Computed values

1. D019 MoIr3: GGA-PBEsol phonon-limited basal-plane resistivity at 300 K 13.71 micro-ohm cm, phonon-limited resistivity along the c axis at 300 K 13.43 micro-ohm cm, electron-phonon coupling strength λ 0.368, mean free path le of conduction electrons at 300 K 7.769 nm